Computed values

Zn3BeTe4 [P-43m]; r2SCAN+rVV10 and r2SCAN; wavenumber of the most intense infrared band: 419 1/cm; integrated intensity of the strongest infrared absorption band: 883 km/mol; IR intensity summed over all modes: 1639 km/mol; highest longitudinal-optic (LO) polar mode frequency: 431 1/cm
MgMnHfS₄ [Imma]; r2SCAN and PBEsol+U; wavenumber of the most intense infrared band: 175 1/cm; integrated intensity of the strongest infrared absorption band: 1022 km/mol; IR intensity summed over all modes: 3826 km/mol; highest longitudinal-optic (LO) polar mode frequency: 387 1/cm
Ba₅P₂O₂ [Ima2]; r2SCAN+rVV10 and r2SCAN; wavenumber of the most intense infrared band: 164 1/cm; integrated intensity of the strongest infrared absorption band: 1149 km/mol; IR intensity summed over all modes: 5853 km/mol; highest longitudinal-optic (LO) polar mode frequency: 392 1/cm
Bi₂SnSe₄ [R-3m]; r2SCAN+rVV10 and r2SCAN; wavenumber of the most intense infrared band: 61 1/cm; integrated intensity of the strongest infrared absorption band: 3525 km/mol; IR intensity summed over all modes: 4166 km/mol; highest longitudinal-optic (LO) polar mode frequency: 175 1/cm